r²SCAN+rVV10 run on antiparallel bilayer of GaSe-type AlSe on PtSe₂ in AbC BaaB stacking, stacking listed bottom to top, anions in uppercase, layers strained to a common in-plane lattice constant (remark: not checked against measurements) finished: energy relative to AbC AccA stacking = -2.57 meV per unit cell, interlayer distance between facing atomic planes = 3.221 Å, potential step ΔV (upper minus lower vacuum) = 160.1 mV, rigid-layer shear mode frequency = 15.0 cm⁻¹, wavenumber of the rigid-layer breathing mode = 27.3 cm⁻¹, areal density of electrons transferred from the bottom to the top layer = -4.16 ×10¹² cm⁻²